{"formula": "zinc-blende SiGe", "xc": "DFT-LDA", "calculated min. direct gap [eV]": 1.530}
{"formula": "rhombohedral tribarium tungstate", "sg": "R-3, No. 148", "case": "(0001) in-plane biaxial strain of +0.8%", "xc": "BLYP", "calculated min. direct gap [eV]": 3.102}
{"formula": "monoclinic Ta₃SbO₁₀", "sg": "Pm, No. 6", "xc": "HSE06@PBE", "calculated min. direct gap [eV]": 3.161}
{"formula": "monoclinic RuFeTe₄", "sg": "P2/m, No. 10", "case": "+1% [010] uniaxial strain", "xc": "HSE06 hybrid DFT", "calculated min. direct gap [eV]": 1.572}